First-principles data

We ran r²SCAN on LiScZrCoCu2Al3 [Pm] (remark: doubtful: the cell and its end members may not have kept one structure) and found that its enthalpy of mixing ΔH<sub>mix</sub> from the Amm2 end members Sc<sub>2</sub>ZrCoCu<sub>2</sub>Al<sub>3</sub> and Li<sub>2</sub>ZrCoCu<sub>2</sub>Al<sub>3</sub> is 25.20 meV/atom.